DFT results

- MoSSe in Cm, +2.25% biaxial strain in the (100) plane: GFN1-xTB (tight binding) (remark: doubtful: it relaxed to a cell whose proportions differ from the given one's by over 8%) lowest optical phonon at the zone centre (negative if imaginary) 90.19 cm⁻¹
- TiHfB<sub>2</sub> in Amm2: PBEsol lowest optical phonon at the zone centre (negative if imaginary) 244.8 cm⁻¹, electron-phonon coupling constant λ 0.328, electrons' mean free path at 300 K 5.873 nm
- ReO3-type ScF<sub>3</sub>: r²SCAN lowest optical phonon at the zone centre (negative if imaginary) 133.5 cm⁻¹, mean electronic relative permittivity 2.122, long-wavelength refractive index (mean over directions) 1.456, birefringence (extraordinary less ordinary index) 0.000; vs experiment: refractive index 1.401 (at 589 nm)
- KTaO<sub>3</sub> in Pm-3m, +1.2% uniaxial strain along [001]: r²SCAN (remark: doubtful: two programs disagree under PBEsol) lowest optical phonon at the zone centre (negative if imaginary) -150.1 cm⁻¹
- TiNi2In in Fm-3m: PBEsol lowest optical phonon at the zone centre (negative if imaginary) 115.7 cm⁻¹
- MgCd<sub>4</sub>Hg<sub>3</sub>S<sub>8</sub> in P3m1: PBEsol lowest optical phonon at the zone centre (negative if imaginary) 16.46 cm⁻¹, mean lattice thermal conductivity at 300 K 2.673 W/(m K), lattice thermal conductivity across the c axis at 300 K 3.269 W/(m K), lattice thermal conductivity along the c axis at 300 K 1.480 W/(m K), mean lattice thermal conductivity at 300 K with a single isotope of each element 2.736 W/(m K)
- Ga<sub>3</sub>AlN<sub>4</sub> in I-42m: r²SCAN lowest optical phonon at the zone centre (negative if imaginary) 209.4 cm⁻¹
- Sn<sub>2</sub>HfGeN<sub>4</sub> in Cm: PBEsol lowest optical phonon at the zone centre (negative if imaginary) 79.93 cm⁻¹, mean electronic relative permittivity 9.817, long-wavelength refractive index (mean over directions) 3.133
- CsIrO<sub>2</sub> in R-3m: PBEsol lowest optical phonon at the zone centre (negative if imaginary) 72.50 cm⁻¹, mean electronic relative permittivity 7.673, long-wavelength refractive index (mean over directions) 2.770, birefringence (extraordinary less ordinary index) -0.501
- ZrCuIn in P6<sub>3</sub>mc: HSE12s lowest optical phonon at the zone centre (negative if imaginary) 103.8 cm⁻¹
- Li<sub>2</sub>TlGaTe<sub>4</sub> in I-4: r²SCAN+D3(BJ) lowest optical phonon at the zone centre (negative if imaginary) 39.51 cm⁻¹, mean electronic relative permittivity 7.786, long-wavelength refractive index (mean over directions) 2.790
- SrIrO<sub>6</sub>I in P312: PBEsol+U lowest optical phonon at the zone centre (negative if imaginary) 123.6 cm⁻¹